| Crystal | Space group | Theory | Remark | Energy of mixing from SrO and SrS in the Fm-3m structure [meV/atom] |
|---|---|---|---|---|
| Sr4SO3 | Pm-3m | DFT-PBEsol | doubtful: the cell and its end members may not have kept one structure | 214.9 |